First-principles data

Q: What does DFT (PBEsol) give for TiSn$_3$S$_6$Se$_2$ (Cm, #8) ((001) biaxial strain, ε$_∥$ = +2.4%, ε$_⊥$ = 0)?
A: The calculated smallest direct gap is 0.243 eV.

Task: estimate the DFT (PBEsol) result for Sn2ZrTiO6 (P4mm).
Answer: calculated smallest direct gap 2.254 eV